Computed values

Crystal & Space group & Functional & Result \\
\hline
tetragonal NbCuSi & #139 & DFT-r2SCAN & ρλ product along the least favorable axis 32.4 ×10⁻¹⁶ Ω m² \\
orthorhombic Hf2ZrRhAu2Al3 & #38 & DFT-r2SCAN & ρλ product along the least favorable axis 51.2 ×10⁻¹⁶ Ω m² \\
Ti3CSbN & P-3m1 & DFT-r2SCAN & ρλ product along the least favorable axis 19.7 ×10⁻¹⁶ Ω m² \\
Ca2CuZn7 & P-4m2 & DFT-r2SCAN & ρλ product along the least favorable axis 14.3 ×10⁻¹⁶ Ω m² \\
rhombohedral VTe2 & #166 & r2SCAN+rVV10 & ρλ product along the least favorable axis 252 ×10⁻¹⁶ Ω m² \\
tetragonal LaRu2P2 & #139 & DFT-r2SCAN & ρλ product along the least favorable axis 18.2 ×10⁻¹⁶ Ω m² \\
hexagonal Nb2V3Pt & #194 & DFT-r2SCAN & ρλ product along the least favorable axis 16.3 ×10⁻¹⁶ Ω m² \\
triclinic La8IrAu2C & #2 & DFT-r2SCAN & ρλ product along the least favorable axis 36.3 ×10⁻¹⁶ Ω m²; current spin polarization 13 % \\